Calculated properties

[HSE06 + a hydrogenic model with r2SCAN's band mass] BiSbTe3 (#10), substitutional carbon on the tellurium site (C_Te), ordered alloy, 1a site coordinated by 4 Sb and 2 Bi at an average distance of 3.21 Å (remark: an unsure finite-size correction; spin-orbit coupling matters here, and is left out; this method missed its lab check): (0/-1) acceptor level above the valence band = 0.00 eV, (0/-1) acceptor level below the conduction band = 0.63 eV, (-1/-2) double acceptor level above the valence band = 0.00 eV, (-1/-2) double acceptor level below the conduction band = 0.63 eV
[harmonic transition-state theory on optB88-vdW//rev-vdW-DF2] reaction CoCp2* → Co(Cp)* + (Cp)* on Co/Si-terminated CoSi(100) precovered with 10.2 H per nm², supercell area of 1.56 nm² (remark: the same calculation in rev-vdW-DF2 missed its lab check on clean surfaces' barriers; a lower path may have been missed; DFT didn't follow the whole path; may be too fast, as any rise to the separated fragments isn't counted): log10 of the unblocked reaction probability per gas-surface encounter at 300 °C (no blocking by the layer) = -6.4
[DD-r2SCAN] α-alumina (#167), substitutional technetium on the aluminum site (Tc_Al), total magnetic moment 2 μB for q = 0 and 1 μB for q = -1 (remark: such barriers missed their lab check, and real ones can be far lower): classical electron capture barrier at charge 0 from the configuration coordinate diagram = 1.39 eV, Marcus-theory energy barrier to electron capture, initial charge 0 = 1.33 eV
[harmonic transition-state theory on optB88-vdW//rev-vdW-DF2] MoO2Cl2* dissociation to MoO2Cl* + Cl* on Al/Mo(110) with 14.3 Al atoms/nm², supercell area of 1.12 nm² (remark: the same calculation in rev-vdW-DF2 missed its lab check on clean surfaces' barriers; it may split as it lands; may be too fast, as any rise to the separated fragments isn't counted): log10 of the rate constant of the forward reaction in s⁻¹ at 200 °C = 10.5, log10 of the rate constant of the forward reaction in s⁻¹ at 300 °C = 10.9, log10 of the rate constant of the forward reaction in s⁻¹ at 400 °C = 11.2
[r2SCAN on HSE06 geometries] argutite (germanium dioxide), substitutional iron on the germanium site (Fe_Ge), charge -1, spin 5/2, about D2h symmetry: total spin population on the Fe atoms = 4.20 electrons, total spin population on the Ge atoms = 0.04 electrons, total spin population on the O atoms = 0.76 electrons
[optB88-vdW//rev-vdW-DF2] reaction Ti(CH3CH(CH3)O)4* → Ti(CH3CH(CH2)O)(CH3CH(CH3)O)3* + H* on Si/Ti-terminated C54-TiSi2(131) (axes a < b < c) (remark: the same calculation in rev-vdW-DF2 missed its lab check): E_a from the adsorbed reactant = 1.48 eV, transition-state energy referenced to the vapor-phase reactant = -2.53 eV
[hybrid DFT (HSE06)] wurtzite AlN (P63mc), Ca on Al's site next to Mg on Al's site, charge -1, spin 1/2, about Cs symmetry, nucleus: N with 2 Al at 1.86 Å, 1 Mg at 2.08 Å and 1 Ca at 2.19 Å, with the most spin: isotropic hyperfine parameter A_iso of ¹⁴N = 21.3 MHz, nitrogen-14 anisotropic hyperfine parameter (A∥ − a)/2 = 36.4 MHz, ¹⁴N nuclear quadrupole coupling constant = 5.60 MHz, asymmetry parameter η = 0.19, spin density integrated over the atom's Voronoi cell = 0.777 electrons, PAW-sphere s spin population of the atom = 0.018 electrons
[PBEsol ΔSCF on r2SCAN geometries] 4H-silicon carbide, phosphorus-vacancy pair (P_C–V_Si), 4H polytype, charge -3, on the Si site with 4 C at 1.88 to 1.89 Å and the C site with 4 Si at 1.89 Å, atom: Si with 3 C at 1.88 to 1.91 Å and 1 P at 2.18 Å, 2.2 Å from the defect (remark: such values missed their lab check; the frozen core may make Si's shifts 10 to 20% too large): Si 2p core-level shift relative to the same site in the perfect crystal = -1.34 eV, Si 2p core-level binding energy shift relative to the average over Si sites in the perfect crystal = -1.32 eV
[binary-encounter-Bethe (BEB) theory on G0W0 levels//ωB97X-D3(BJ)] gaseous borazine (remark: not checked against measurements): electron-impact total ionization cross section (TICS) at 100 eV = 12.9 Å², electron-impact total ionization cross section (TICS) at 200 eV = 10.3 Å², electron-impact total ionization cross section (TICS) at 500 eV = 6.07 Å², electron-impact total ionization cross section (TICS) at 1000 eV = 3.69 Å²
[PBEsol ΔSCF on r2SCAN geometries] W(110)/m-HfO2(010)/W(110) MIM structure with 5.6 added oxygen atoms per nm², O atom (bonded to 1 Hf at 2.06 Å and 3 W at 2.08 to 2.19 Å; 2.9 Å from the defect's centre; 1.3 Å outside the electrode's outer plane) at C on O's site (1.5 Å outside the electrode's outer plane) in a stack (remark: atoms' shifts narrowly missed their lab check; one small model of the interface; the shift's zero is unsure by a few tenths of an eV): O 1s core-level shift relative to the mean binding energy 3 to 5.5 Å from the metal in defect-free monoclinic HfO2(010) = 0.53 eV, O 1s binding energy shift due to initial-state effects, taking as reference the mean line 3 to 5.5 Å from the metal in the defect-free monoclinic HfO2(010) film = 1.21 eV, core-hole screening contribution to the O 1s BE shift, referenced to the average over sites 3–5.5 Å from the metal in defect-free m-HfO2(010) = -0.68 eV
[DFT (r2SCAN)] a-In–Ga–Zn–O with cation ratio In:Ga:Zn = 1:3:2, Ga atom (bonded to 4 O at 1.82 to 1.89 Å) (the lower in coupling of 2 such), defect-free, melt-quenched sample 8 (remark: such values missed their lab check; a learned potential made the glass; the sign means little, as η is near 1): ⁷¹Ga quadrupole coupling C_Q (eQV_zz/h) = -21.4 MHz, electric field gradient asymmetry parameter = 0.96
[ωB97M-V/C-PCM//B3LYP-D4 with no outer waters] ligand substitution in aqueous medium according to [Ga(C2H4NO2)2(H2O)2]⁺ + C2H4NO2⁻ → [Ga(C2H4NO2)3] + 2 H2O, ligand, in any protonation state: glycinate (remark: the same calculation in ωB97M-V/SMD missed its lab check): log10 of the stability constant at 25 °C = 22.2
[r2SCAN on HSE06 geometries] wurtzite GaN (P63mc), Cd on Ga's site next to Sn on Ga's site, charge +1, spin 1/2, about Cs symmetry, nucleus: Ga with 4 N at 1.92 to 1.98 Å, 5.2 Å from the atom with the most spin, mean of 2 alike (remark: the isotropic part lacks core polarization; in a test radical the isotropic part was over 25% off the all-electron value): isotropic hf interaction constant a of ⁶⁹Ga = -20.3 MHz, anisotropic part (A∥ − a_iso)/2 of the ⁶⁹Ga hyperfine interaction = 2.75 MHz
[HSE06 on r2SCAN geometries] amorphous In-Ga mixed oxide with a molar In-to-Ga ratio of 1:2, O atom (bonded to 2 In and 2 Ga; 2.51 Å from the defect) at an O vacancy (charge +2; the missing O was bonded to 1 In and 2 Ga; nearest metals Ga at 2.1 Å, Ga at 2.2 Å, In at 2.9 Å, In at 3.3 Å and Ga at 3.4 Å) (remark: such values missed their lab check; a learned potential made the glass): oxygen-17 quadrupolar coupling C_Q = 1.64 MHz
[DFT (r2SCAN)] zinc-blende boron arsenide, cobalt diffusing interstitially, path: the lowest for long-range travel, charge 0 (remark: not checked against measurements): minimum eigenvalue of ΔP_ij = P_ij(saddle) − ⟨P_ij(ground state)⟩, averaged over orientations, P being the elastic dipole tensor (positive for expansion) = -1.6 eV, ΔP_2 (ΔP_1 ≤ ΔP_2 ≤ ΔP_3), principal values of the saddle-point elastic dipole minus the orientation-averaged ground-state dipole, positive = expansive = 5.0 eV, largest principal value of the saddle-point elastic dipole tensor relative to the orientationally averaged ground-state dipole tensor (positive for lattice expansion) = 7.8 eV
[hybrid DFT (HSE06)] monoclinic HfO2 (P21/c), Si on Hf's site next to Zr on Hf's site, charge +1, spin 1/2, about C1 symmetry, nucleus: O with 3 Hf at 2.04 to 2.14 Å, 2.7 Å from the atom with the most spin: smallest-magnitude principal value of the ¹⁷O hyperfine tensor = -0.35 MHz, principal component of A(¹⁷O) with the second-largest magnitude = -0.50 MHz, ¹⁷O HFC principal value A_ii (greatest in magnitude) = -16.1 MHz, core spin-polarisation contribution to A_iso(¹⁷O) = 4.25 MHz
[DFT (r2SCAN)] amorphous In-Ga-Zn oxide (In:Ga:Zn = 1:2:1), Zn atom (bonded to 3 O and 1 H; to 4 O without the defect; 1.67 Å from the defect) at an O vacancy holding one H (charge -1; as H on metal; the missing O was bonded to 1 In, 1 Ga and 1 Zn; nearest metals Zn at 1.7 Å, Ga at 1.9 Å, In at 2.6 Å, Ga at 3.0 Å and Ga at 3.4 Å) (remark: not checked against measurements; a learned potential made the glass; it may ionize in a larger cell; metals trap two of the electrons, and in HSE06 such forms are almost never as stable as charge +1; without the cell's charged background, about 0.2 eV higher per unit of positive charge; with the core hole its sign may differ): initial-state chemical shift of the Zn 1s binding energy from its mean in the defect-free film = 0.17 eV, change in the atom's initial-state Zn 1s binding energy on introducing the defect = 0.63 eV
[RPBE//rev-vdW-DF2] reaction ZrCpCl3* + H* → ZrCl3* + CpH* on Si-terminated ZrSi2(021) (axes c < a < b) (remark: this method puts whole depositions too far uphill): reaction energy relative to isolated adsorbed species, without coadsorbate interactions = 0.36 eV
[PBE0-D3(BJ)/SMD//B3LYP-D4] aqueous-phase HF attack cleaving the Nb–N linkage of the NbO(OH)2-NHNbO(OH)2 cluster representing an oxidized niobium nitride surface, 1 M etchant, 3 more waters treated explicitly, bond from the metal to the incoming group forms first (remark: this method missed its lab check; the metal has fewer neighbors than in many solids, so may react far more easily than its film; the metal may hold too few waters; ωB97M-V's barriers on metals are below measured ones; forms with a further bridge, which can be much lower, were left out): activation free energy at 25 °C (largest rise from the reactants or any earlier minimum) = 27.2 kJ/mol, log10 of the per-bond transition state theory rate in s⁻¹ at 25 °C in 1 M etchant = 8.0
[BEEF-vdW on rev-vdW-DF2 geometries] pristine Ir(111), ordered monolayer of the amine C12H27N (R-NH2 → RNH2*, R = dodecyl), 3.93 molecules per square nanometre, with 1 in the computational cell (remark: this kind of calculation missed its lab check; such changes were mostly too negative): overlayer-induced change in work function ΔW = -3.06 eV
[optB88-vdW//rev-vdW-DF2] the reaction CoI* → Co* + I* on Co(0001) (remark: this method puts whole depositions too far uphill): reaction energy relative to isolated adsorbed species, without coadsorbate interactions = -0.12 eV
[r2SCAN+rVV10//rev-vdW-DF2] adsorbed TaF4 on the Si-terminated (10-12) surface of TaSi2 at a preadsorbed Si coverage of 15.7 atoms nm⁻², supercell area of 1.53 nm² (remark: the same calculation in rev-vdW-DF2 missed its lab check on clean surfaces; the surface itself rearranges; the layer rearranges into a lower form than its reference; the layer is metastable; the clean surface was searched harder than the layer): ΔE_ads relative to the clean surface (positive = weaker adsorption) = 0.62 eV
[r2SCAN on r2SCAN+rVV10 geometries] TiN(111) with a full NH adlayer extending the nitrogen sublattice, Ti atom (in F3Ti; bonded to 3 F, and to N of the surface) of the adsorbed product of the step N-H* + TiF4 → N-TiF3* + HF, areal coverage of 1.08 per square nanometer (remark: an idealized termination; the product may have lower forms): ground-state Bader charge of Ti = 2.24 e, Bader charge on Ti in the core-hole state, including the charge of the hole = 1.91 e, ΔN_Bader of the adsorbate (core-hole state minus ground state, overestimates charge transfer) = 1.22
[transition-state theory on r2SCAN+rVV10] Ta2O5 in the amorphous state, reaction Ta-O + HBr → Ta-Br + H-O of one molecule with one Ta-O bond, one bond chosen for a low-lying TS, d(Ta–O) = 2.01 Å, ∠Ta–O–Ta = 100° and 141° from this bond, 5 O on the attacked Ta, 3 Ta on the leaving O (remark: not checked against measurements; a learned potential made the glass; may be several orders of magnitude too high; the search is unsure in glasses with a metal; the attacked bond doesn't fully break; no tunnelling or back reaction): log10 of the first-order rate constant in s⁻¹ at 25 °C for a molecule adjacent to the bond = 8.2, reaction rate per bond at 25 °C in equilibrium with a gas reservoir at 1 bar (log10 of the value in s⁻¹) = -5.6
[r2SCAN+rVV10//rev-vdW-DF2] AlH(N(CH3)3)* → AlH* + N(CH3)3* on Al/Ru-terminated RuAl(110) (remark: the same calculation in rev-vdW-DF2 missed its lab check; the slab's lower magnetic state isn't used): E_a from the adsorbed reactant = 1.25 eV
[LAK on r2SCAN geometries] amorphous Ga-Zn mixed oxide with a molar Ga-to-Zn ratio of 5:1, Ga atom (neighbours O at 1.87, 1.89 and 1.92 Å; H at 1.81 Å; nearest metal Ga at 2.62 Å; 1.58 Å from the defect) at an O vacancy holding one H (charge 0; as H on metal; the missing O was bonded to 2 Ga and 1 Zn; nearest metals Ga at 1.6 Å, Ga at 1.9 Å, Zn at 2.3 Å, Ga at 3.0 Å and Ga at 3.3 Å) (remark: a learned potential made the glass; this form is never the stable one in HSE06): integrated s spin density within the atom's PAW sphere = 0.027 electrons, p spin population ρ_p inside the atom's PAW sphere = 0.036 electrons, local d spin magnetization in the PAW sphere = 0.020 electrons
[r2SCAN+rVV10] polar orthorhombic ZrO2 (Pca2₁) with C on 1.56% of anion sites, charge-compensated by vacancies on 1.56% of O sites, crossing pathway (O through the cation planes, via Pbcm), uniform ferroelectric switching in a Zr32CO62 supercell at zero stress (remark: this method missed its lab check; real films switch at far lower fields): homogeneous-switching coercive field from the path's steepest slope, forward = 15.2 MV/cm, backward-switching intrinsic E_c, from the steepest gradient of the energy–polarization path = 15.2 MV/cm
[ωB97X-D3(BJ)] an intermediate of the gas-phase ligand exchange SnCl2 + Ga(CH3)3 → Sn(CH3)Cl + Ga(CH3)2Cl, singlet, with both the old and the new bonds: entropy with respect to the infinitely separated reactants (298 K, 1 bar) = -170.3 J/(mol K), net charge of the first reactant fragment from Hirshfeld population analysis = 0.00 e
[DFT (r2SCAN)] amorphous In-Zn oxide (In:Zn = 2:1), O atom (bonded to 4 In; 2.67 Å from the defect) at interstitial H (charge -1; as H on metal; nearest metals Zn at 1.7 Å, In at 1.9 Å, In at 2.7 Å, In at 3.1 Å and In at 3.2 Å) (remark: not checked against measurements; a learned potential made the glass; usually not the lowest form at this charge; without the cell's charged background, about 0.2 eV higher per unit of positive charge; with the core hole its sign may differ): initial-state chemical shift of the O 1s binding energy from its mean in the defect-free film = -0.30 eV, change in the atom's initial-state O 1s binding energy on introducing the defect = -0.21 eV
[optB88-vdW//rev-vdW-DF2] overlayer of NO on Al-terminated NiAl(100), supercell area of 1.0 nm² (remark: not checked against measurements): mean adsorption energy per adsorbate at 1.0 per nm² (negative values mean binding) = -4.13 eV, mean adsorption energy per adsorbate at 3.0 per nm² (negative values mean binding) = -3.99 eV, mean adsorption energy per adsorbate at 6.0 per nm² (negative values mean binding) = -3.91 eV
[r2SCAN+rVV10] one V atom on a free-standing GaS monolayer missing one S atom from its upper face, as adsorbed, incident from above (remark: this method missed its lab check): vertical displacement from the sheet midplane, upward positive = 2.77 angstrom
[rev-vdW-DF2] pristine Ta(110), ordered monolayer of the thiol C6HF5S (R-SH → RS* + ½ H2, R = pentafluorophenyl), 4.35 molecules per square nanometre, with 2 in the computational cell (remark: this kind of calculation missed its lab check; such tilts were far too large): average chain tilt angle with respect to the surface normal = 1 deg